Calculated properties

Task: estimate the r2SCAN result for TmAlB4 (Pbam).
Answer: resistivity times mean free path along worst axis 35.2 ×10⁻¹⁶ Ω m²

Q: What does r2SCAN+rVV10 give for CsBa2YCl8 (P2/m)?
A: The band centre from the valence band top (filled shells, Cl 3p) is -1.49 eV.

Task: estimate the HSE06 result for NpSe3 (P21/m).
Answer: computed least direct gap 1.06 eV

Q: What does r2SCAN give for La5Ru2Ge (I4/mcm)?
A: The nearest neighbours (La–Ru) is 2.87 Å and the nearest neighbours (La–Ge) is 3.34 Å.

Q: What does r2SCAN+rVV10 give for C18H12Br2 (P21/c)?
A: The hole mass (at 7° from a) is 2.4 m_e, the hole mass (along b) is 7.0 m_e and the hole mass (at 7° from the normal to the ab plane) is 11 m_e.

Task: estimate the r2SCAN+rVV10 shifted to the HSE06 gap result for LaAsTe (Pnma).
Answer: refractive index at 589 nm (along a) 4.18, refractive index at 589 nm (along b) 4.33 and refractive index at 589 nm (along c) 3.73

Q: What does r2SCAN give for Sc2HfGa (P4/mmm)?
A: The mean Bader basin volume (Sc) is 13.1 Å³, the mean Bader basin volume (Hf) is 31.2 Å³ and the mean Bader basin volume (Ga) is 26.6 Å³.

Q: What does r2SCAN shifted to the HSE06 gap give for CaNb2O(P4O13)(P2O7) (C2/m)?
A: The refractive index at long wavelengths is 1.68, the electronic permittivity is 2.82, the refractive index at 589 nm is 1.71, the birefringence at long wavelengths is 0.063, the birefringence at 589 nm is 0.071 and the Abbe number is 30.

Q: What does r2SCAN give for Sc4Hf (Cmmm)?
A: The cohesive energy with spin-orbit coupling is 4.30 eV/atom.

Q: What does r2SCAN+rVV10 give for WMoSe2S2 (P-6m2)?
A: The bulk over shear modulus is 1.42, the longitudinal sound speed is 3.86 km/s, the transverse sound speed is 2.33 km/s, the mean sound speed is 2.57 km/s, the Debye temperature is 285 K and the minimum lattice thermal conductivity is 0.66 W/(m K).

Q: What does r2SCAN shifted to the HSE06 gap give for NaAgAlF6 (P42nm)?
A: The refractive index at 589 nm (across c) is 1.66 and the refractive index at 589 nm (along c) is 1.54.

Task: estimate the r2SCAN result for Er3Co2Ge4 (C2/m).
Answer: elastic constant (C46) 9.3 GPa

Q: What does r2SCAN+rVV10 give for C10H7N3O5Zn (Cc)?
A: The nearest neighbours (O–H) is 0.98 Å, the nearest neighbours (C–H) is 1.08 Å, the nearest neighbours (C–O) is 1.24 Å, the nearest neighbours (C–N) is 1.31 Å, the nearest neighbours (C–C) is 1.38 Å and the nearest neighbours (Zn–O) is 1.92 Å.

Q: What does r2SCAN give for TaVCrRu (P4mm)?
A: The mean Bader charge (Ta) is 0.74 e, the mean Bader charge (V) is 0.82 e, the mean Bader charge (Cr) is -0.30 e and the mean Bader charge (Ru) is -1.26 e.

Q: What does r2SCAN give for SrCu4Ga6 (P-6m2)?
A: The field gradient Vzz (Sr) is -2.58 ×10²¹ V/m², the field gradient's asymmetry (Sr) is 0.00, the quadrupole coupling size (Sr) is 19.1 MHz and the highest NQR line (Sr) is 3.18 MHz.

Task: estimate the r2SCAN result for La2Ru3Ir (R-3m).
Answer: electrons per atom (filled shells, La 5d) 2.3, band centre from the Fermi level (filled shells, La 5d) -2.49 eV, electrons per atom (filled shells, La 4f) 0.2, band centre from the Fermi level (filled shells, La 4f) -1.55 eV, electrons per atom (filled shells, Ru 4d) 7.2 and band centre from the Fermi level (filled shells, Ru 4d) -2.14 eV